DFT results

ZnGa7 (Pm), spin-orbit: if heavy by r2SCAN => logarithmic average phonon frequency ω_log in r2SCAN, including any spin-orbit correction 12.8 meV, clean-limit λL (r2SCAN, SOC-corrected where applicable) 45 nm, r2SCAN superconducting coherence length in the clean limit, including any spin-orbit correction 4478 nm, λ⟨ω²⟩ (r2SCAN, with any SOC correction) 103 meV²
NaLaScTaO₆ (Pc, No. 7) by LDA => mass per unit volume 6.60 g/cc, formation energy with respect to competing phases 0 meV atom⁻¹
Mn₅Fe₂ (C2/c, No. 15) by r2SCAN => mass per unit volume 6.88 g/cc, formation energy with respect to competing phases 81 meV atom⁻¹, crystal binding energy relative to isolated atoms 3.56 eV per atom, total density of states (TDOS) at EF 0.54 per eV per atom
LuSc6Se8 (P63mc) by r2SCAN => formation energy from the elements -1.92 eV per atom